| formula | space group | system | theory | remark | result |
|---|---|---|---|---|---|
| gas-phase dissociative ionization e⁻ + CuCp2 → CuCp⁺ + Cp + 2 e⁻ | - | - | r2SCAN-D4//ωB97X-D3(BJ) | not checked against measurements | thermochemical threshold energy at 0 K 9.79 eV |
| the gas-phase protolysis NbCl5 + H2O2 → Nb(OOH)Cl4 + HCl | - | - | PW6B95-D3(BJ)//ωB97X-D3(BJ) | the same calculation in ωB97M-V missed its lab check on transition metals' reaction enthalpies | reaction enthalpy at 298 K -22.5 kJ/mol |
| amorphous In-Zn oxide (In:Zn = 1:1) | - | O vacancy (charge +1; the missing O was bonded to 3 In; nearest metals In at 2.2 Å, In at 2.2 Å, In at 2.4 Å, Zn at 3.2 Å and Zn at 3.4 Å) | HSE06 on r2SCAN geometries | not checked against measurements; a learned potential made the glass; it may ionize in a larger cell; this form is never the stable one in HSE06 | standard deviation of the whole ESR pattern from In, Ga and H hyperfine splittings 169.7 mT; standard deviation of the whole ESR pattern from In, Ga and H hyperfine splittings (without the nucleus that adds most) 110.8 mT; participation ratio of the spin (as a share of a cell of about 160 atoms) 0.075 |
| formation of the SiCl₃⁺/OH⁻ ion pair in electron collisions with free SiCl₃(OH) molecules | - | - | PBE0-D3(BJ)//ωB97X-D3(BJ) | not checked against measurements | thermochemical threshold energy at 0 K 11.65 eV |
| gas-phase dissociative ionization e⁻ + GaMe2(NSi2H6) → GaMe2 + NSi2H6⁺ (rearranged) + 2 e⁻ | - | - | CCSD(T)//ωB97X-D3(BJ) | not checked against measurements | thermochemical threshold energy at 0 K 10.22 eV |
| polar orthorhombic ZrO₂ (space group Pca2_1) with 3.12% of the cations replaced by Mg and 6.25% by Ta | - | stress-free, one Zr₂₉Ta₂MgO₆₄ SQS, monodomain, 1 = long axis, 3 = polarization direction with fluorite as the nonpolar reference | r2SCAN | not checked against measurements | piezoelectric constant d33 -2.0 pm/V; piezoelectric constant d31 -5.0 pm/V; piezoelectric constant d32 -2.8 pm/V; piezoelectric constant d15 -4.3 pm/V; piezoelectric constant d24 8.7 pm/V; piezoelectric constant d33,f of a clamped film (along c) -4.09 pm/V |
| an adlayer of Cp on Rh(211) | - | 1.07 nm² cell | rev-vdW-DF2 | - | work function (3.7 per nm²) 3.87 eV; mean Bader charge per adsorbate (3.7 per nm²) -0.32 e |
| the reaction CH3NH* → CH2NH* + H* on Si-terminated PtSi(011) (axes b < a < c) | - | - | optB88-vdW//rev-vdW-DF2 | the same calculation in rev-vdW-DF2 missed its lab check | activation barrier from the adsorbed reactant 0.90 eV |
| Mo2N | I41/amd | free-standing 0.79 nm thick (001) film, 12 atomic layers, 300 K, current along the less conductive in-plane <100> axis | PBEsol on rescaled r2SCAN geometries | not checked against measurements | ballistic conductance per width 3.96 G₀/nm; ballistic conductance per cross-sectional area 0.390 ×10¹⁵ S/m²; ratio to the bulk's ballistic conductance per area 0.409; ratio to the bulk's conductivity (at the same constant relaxation time) 0.279 |
| SiH₃Cl adsorbed on the Ru(0001)(2×2)-O surface with O in hcp hollows at 1/4 ML | - | undissociated, 0.99 molecules/nm² | rev-vdW-DF2 | at best metastable, as a reacted form is lower in r2SCAN+rVV10 | shortest bond from adsorbate Cl to surface Ru 2.57 Å |
| MeOH adsorbed on bare NiSi(010), in the setting Pnma, whose b is the shortest axis | - | coverage 0.89 per nm², intact | rev-vdW-DF2 | the thin slab distorts; the surface is metastable, as it has a lower form | shortest bond from adsorbate O to surface Si 1.89 Å |
| Ta₆Ga₅ | P6₃/mmc, no. 194 | crystal structure from r2SCAN | r2SCAN+SOC + Boltzmann transport with a constant relaxation time | the same calculation in r2SCAN missed its lab check on Hall coefficients for a constant mean free path | ordinary weak-field Hall coefficient at 295 K (negative if electron-like) (field along a) 8.68 ×10⁻¹⁰ m³/C; ordinary weak-field Hall coefficient at 295 K (negative if electron-like) (field along c) 5.20 ×10⁻¹⁰ m³/C; ordinary weak-field Hall coefficient at 295 K (negative if electron-like) (averaged over directions) 7.52 ×10⁻¹⁰ m³/C |